According to r²SCAN+D3(BJ), the neutral vanadium vacancy (Vac_V) (site 1 of 2) in C₄Nb₅TaV₂ (Pm, No. 6) (24-atom simulation cell) has a DOS within ~0.4 eV of E_F of 0.493 states/eV per atom.
According to HSE, MoN₆Nb₂Zr₃ (P-6m2, No. 187) has a B_0 of 306 GPa.
According to HSE06+D3, a sheet of ordered InSe₀.₇₅S₀.₂₅ (Pm, No. 6) (2-layer) (remark: doubtful) has an E_vac − E_VBM of 6.17 eV.
According to r²SCAN+D3(BJ)-ATM, Cd₅S₂Se₄Zn (Cm, No. 8) has a theoretical maximum bandgap in the neighbourhood of the Fermi energy of 1.312 eV and a theoretical highest occupied to lowest unoccupied eigenvalue gap of 1.312 eV.
At the r²SCAN level, Ni replacing Co (NiCo) (site 2 of 2) in Co₃Ir₃NbW (Amm2, No. 38) (substitution level 1/12) shows a length of lattice vector a of 4.317 Å, a b lattice parameter of 5.415 Å, a lattice constant c of 9.206 Å, a ⟨d_NN⟩ (dopant site, 12-fold coordination) of 2.653 Å and a relative variation of the volume per atom of 0.076 %.
At the r²SCAN level, the neutral Ag vacancy (VAg) (site 2 of 4) in Ag₉Ga₂Sn (P4/mmm, No. 123) (24-atom simulation cell) (remark: doubtful) shows a DOS within ~0.4 eV of E_F of 0.338 states/eV per atom.
At the r²SCAN level, the (001) face of Mo₃NbTaW (P2₁/m, No. 11) (t_film = 8.5 Å) shows a theoretical energy band gap of 0.00 eV.
According to HSE, a (110) film of MoIr (about 10 Å thick ({100} on the underlying cubic axes)) has a DOS within ~0.2 eV of E_F of 0.653 states/eV per atom.
At the PET-OMAD-S (machine-learned potential) level, TaTi3Mo2Pt2 (I4mm) shows a cell volume per atom of 15.6 Å³/atom.
According to PET-OMAD-S+D3(BJ) (machine-learned potential), In₂Te₅ (C2/m, No. 12) has a ΔH_f of -0.16 eV atom⁻¹. As measured, In2Te5 (phase not stated) has a formation enthalpy of -175.3 kJ/mol, or -0.2596 eV/atom (298.15 K).
At the HSE06@PBE level, the (110) face of Ba₂MgO₆S (Fm-3m, No. 225) (t_film = 11.0 Å) shows a theoretical energy band gap of 3.00 eV.
According to HSEsol, PdSn₅ (Fmmm, No. 69) has a DOS within ~0.4 eV of E_F of 0.399 states/eV per atom.
According to r²SCAN, the (10-10) surface of Ti2Si (P63/mmc) (15.2 Å film) has a work function of 4.14 eV.
At the GGA-PBEsol level, the (100) face of Fe₂MnNi (I4/mmm, No. 139) (t_film = 5.2 Å) (remark: doubtful) shows a specific surface energy of 3.22 J/m².
At the GGA-PBEsol level, the (110) surface of VPt (P4/mmm) (13.2 Å film) shows a DOS within ~0.2 eV of E_F of 0.982 states/eV per atom.
According to EAM (force field), the (010) surface of Ta5W (Cmmm) (13.9 Å film) has a specific surface energy of 1.99 J/m².